Compound, Space group, System, Method, Remark, Substitution energy [eV]
HfRh4Zn2Si, P4/mmm, "Sb_{Si} center, site fraction 1/4", optPBE-vdW, doubtful: it includes the strain energy of another functional's geometry, 1.32
Au5Ag5Sn2, C2/m, "In_{Sn} center, site fraction 1/6", SOGGA11, doubtful: it includes the strain energy of another functional's geometry, -0.05
L10 VIr, P4/mmm, "Co_{V} center, site fraction 1/16", DFT (r2SCAN), -, 0.64
Cr2B, I4/mcm, "Mn substituting for Cr, 1 in 16", DFT (PBEsol), -, -0.14
stannite-type Cu2ZnSiTe4, -, "S_{Te} center, site fraction 1/16", optPBE-vdW, doubtful: it includes the strain energy of another functional's geometry, -0.63
alpha-GeTe, R3m, "Sn_{Ge} center, site fraction 1/27", hybrid DFT (HSE06), -, -0.28
Sn2GeSi2, C2/m, "Ga_{Ge} center, site fraction 1/6", rev-vdW-DF2, doubtful: it includes the strain energy of another functional's geometry, 0.04
Ga5AlP2As4, Pmm2, "Ge_{Ga} center (site 4 of 5), site fraction 1/10", PBEsol+D3, doubtful: it includes the strain energy of another functional's geometry, 1.43
KAsS3, P1, "Se_{S} center (2-fold site), site fraction 1/18", r2SCAN+D3(BJ), -, 0.22
Ti2InN MAX phase, -, "Mg_{Ti} center, site fraction 1/16", DFT (PBEsol), -, 1.58
Zr6MoAg, C2/m, "Pb_{Mo} center, site fraction 1/4", DFT (r2SCAN), -, -0.77
MgLa2GeO6, R-3, "Pb substituting for La, 1 in 6", DFT (r2SCAN), -, 7.74
V5RuGa2, P-4m2, "Fe_{V} center (site 1 of 2), site fraction 1/20", DFT (LDA), doubtful: it includes the strain energy of another functional's geometry, -0.07
Zr2S3, P-31c, "Ta_{Zr} center (site 2 of 3), site fraction 1/16", hybrid DFT (HSE06), doubtful: it includes the strain energy of another functional's geometry, 2.11
FeSi-type RuSi, -, "Pd_{Si} center, site fraction 1/16", DFT (r2SCAN), -, 3.04
chalcopyrite AgInTe2, -, "I_{Te} center, site fraction 1/16", PET-OMAD-S+D3(BJ) (machine-learned potential), -, -0.21